Simulation summary

According to r2SCAN with semicore states, an O atom (bonded to 1 In, 1 Ga and 1 Zn at 1.85 to 2.19 Å) in amorphous InGaZnO4 of low density (4.75 g/cm³) (defect-free, quenched sample 4) (remark: such values missed their lab check; a learned potential made the glass) has a nuclear quadrupole coupling constant C_Q of ¹⁷O of 5.53 MHz.